Simulation summary

Crystal, Space group, Theory, Crystallographic density D_x [g/cm³], Formation energy with respect to competing phases [meV per atom], Cohesive energy per atom [eV atom⁻¹], N(E_F) [per eV per atom]
NbTi3C2, "R-3m, no. 166", r²SCAN, 5.36, 79, 6.63, 0.74
Fe5SiB2, "I4/mcm, no. 140", r²SCAN, 6.92, -3, 5.31, 0.52
NiH, Fm-3m, r²SCAN, 7.96, 6, 3.50, 0.37
Fe4Pt, I4/m, r²SCAN, 11.01, 5, 5.04, 0.53